Calculated properties

GGA-PBE gives Sn2InLiAs4 (space group I-4) (at 3 GPa) a conduction-band effective mass of 0.05 m_0.
In the lab, GaP (F-43m) shows an electron mass of 0.35 m_e (zincblende, X minimum). TASK predicts that zinc-blende GaP (space group F-43m) has a conduction-band effective mass of 0.30 m_0.
AM05 gives a sheet of Ge2SSe a conduction-band effective mass of 0.27 m_0.
LDA gives Ge2N2O (space group Cmc2_1) (-2.4% biaxial strain in the (100) plane) a conduction-band effective mass of 0.33 m_0.
r²SCAN gives Ca3GeSe4 (space group Pmmm) (remark: doubtful) a conduction-band effective mass of 0.17 m_0.
GLLB-SC predicts that ZnSnO2 (space group P4mm) (at 1.5 GPa) has a conduction-band effective mass of 0.55 m_0.
r²SCAN gives ordered Si2.5Ge0.5N4 (space group Cc) (+1% biaxial strain in the (001) plane) a conduction-band effective mass of 0.49 m_0.
LDA gives CdSn3O4 (space group C2/m) (remark: doubtful: it relaxed to a cell whose proportions differ from the given one's by over 8%) a conduction-band effective mass of 0.61 m_0.
GGA-PBEsol predicts that Ge2SnTiO6 (space group P4mm) has a conduction-band effective mass of 0.47 m_0.
GGA-PBEsol predicts that Bi2YO4Cl (space group P4/mmm) has a conduction-band effective mass of 0.25 m_0.
LDA gives ordered W0.25Mo0.75S2 (space group Imm2) (remark: doubtful) a conduction-band effective mass of 0.55 m_0.
GGA-PBE gives ordered LiTa0.5Nb0.5O3 (space group R-3) a conduction-band effective mass of 0.62 m_0.
In the lab, unstrained BaTiO3 (P4mm) shows an electron mass of 6.5 m_e. GGA-PBEsol predicts that cubic BTO (+3% biaxial strain in the (001) plane, other dimensions held) has a conduction-band effective mass of 0.61 m_0.
GGA-PBE gives ordered Ga0.5Al0.5P (space group P-4m2) (+1% biaxial strain in the (001) plane, other dimensions held) (remark: doubtful) a conduction-band effective mass of 0.19 m_0.
GGA-PBEsol predicts that Ga3B2N5 (space group I-4m2) (+1.5% shear strain between [001] and [110]) (remark: doubtful) has a conduction-band effective mass of 0.37 m_0.
In experiments on Si (phase not stated), the electron mass is 0.19 m_e (lowest value of the anisotropic mass). rSCAN predicts that 4H-silicon has a conduction-band effective mass of 0.30 m_0.
vdW-DF-cx predicts that AlGa5N6 (space group P31m) has a conduction-band effective mass of 0.18 m_0.
LDA gives TaBiPb2O6 (space group Amm2) (+2.25% shear strain between [001] and [100]) a conduction-band effective mass of 0.51 m_0.
r2SCAN+D3(BJ)-ATM predicts that Sc3GaO6 (space group R3) (remark: doubtful) has a conduction-band effective mass of 0.90 m_0.
r²SCAN gives HfCa2O4 (space group Pbam) a conduction-band effective mass of 0.68 m_0.
r²SCAN predicts that ZrSiC2 (space group P3m1) (+0.8% biaxial strain in the (0001) plane) has a conduction-band effective mass of 0.76 m_0.
r2SCAN+D3(BJ) predicts that ordered Sn0.5Ge0.25Si0.25O2 (space group Cmm2) has a conduction-band effective mass of 0.26 m_0.
rVV10 predicts that ordered BaSn0.5Ge0.5F4 (space group P4mm) has a conduction-band effective mass of 0.67 m_0.
RPBE predicts that ordered Cs1.5K0.5AgBi (space group Pm) has a conduction-band effective mass of 0.20 m_0.